Calculated properties

[HSE06] cubic HfAuPtZn (space group F-43m, No. 216): formation energy = -0.71 eV per atom
[r2SCAN+rVV10] RuGa2Al6 (space group P-62m) (remark: doubtful: it includes the strain energy of another functional's geometry): formation energy = -0.20 eV per atom
[HSE06] tetragonal SrHfPd2Al (space group I-4m2, No. 119): formation energy = -0.65 eV per atom
[r2SCAN] monoclinic AlBiO3 (space group C2/m, No. 12): formation energy = -2.23 eV per atom
[PET-OMat-S (machine-learned potential)] orthorhombic Cd2HgZnS4 (space group Pmm2, No. 25): formation energy = -0.55 eV per atom
[r2SCAN] tetragonal MoPt2Al (space group P4/mmm, No. 123): formation energy = -0.62 eV per atom
[LDA] NbRu3Si4 (space group R3) (remark: doubtful: it includes the strain energy of another functional's geometry): formation energy = -0.58 eV per atom
[PBEsol] Pb4STe3 (space group C2/m): formation energy = -0.40 eV per atom
[AM05] NaLi2Ce3S6 (space group C2/m) (remark: doubtful: it includes the strain energy of another functional's geometry): formation energy = -1.63 eV per atom
[HSE06] Ga2Al2N3P (space group Pmm2) (remark: doubtful: it includes the strain energy of another functional's geometry): formation energy = -0.72 eV per atom
[r2SCAN] AgInSeTe (space group I212121): formation energy = -0.44 eV per atom
[rMS-RPBEl] hexagonal Zr4GeC2S (space group P-6m2, No. 187): formation energy = -1.14 eV per atom